r²SCAN+rVV10 run on T-phase (P42/nmc) HfO2 (110) film with 6 layers of metal ions and vacuum on both sides, clean slab with symmetry constraints, indexed to a 3.6 × 3.6 × 5.2 Å bulk cell (remark: not checked against measurements; keeps its phase only while its symmetry is held) finished: effective coordination number (ECoN) of cation layer 1, counted from the surface (average of the two surfaces) = 4.9, effective coordination number (ECoN) of cation layer 2, counted from the surface (average of the two surfaces) = 6.3, effective coordination number (ECoN) of cation layer 3, counted from the surface (average of the two surfaces) = 6.6
r²SCAN+rVV10 run on freestanding Hf0.5Zr0.5O2 membrane with (010) faces and 6 cation layers, derived from the polar oIII polymorph (Pca2_1), P ∥ c, alternating Hf/Zr planes, 2 NH3(ads)/27 Å² on each face (remark: not checked against measurements) finished: effective coordination number (ECoN) of cation layer 1, counted from the surface (average of the two surfaces) = 6.6, effective coordination number (ECoN) of cation layer 2, counted from the surface (average of the two surfaces) = 6.8, effective coordination number (ECoN) of cation layer 3, counted from the surface (average of the two surfaces) = 6.8
r²SCAN+rVV10 run on T-phase (P42/nmc) ZrO2 (100) film with 4 layers of metal ions and vacuum on both sides, indexed with a = 3.6 Å, b = 3.6 Å, c = 5.2 Å, no adsorbates (remark: not checked against measurements; the film left that phase as it relaxed, and what it became depends on the search) finished: effective coordination number (ECoN) of cation layer 1, counted from the surface (average of the two surfaces) = 5.6, effective coordination number (ECoN) of cation layer 2, counted from the surface (average of the two surfaces) = 6.4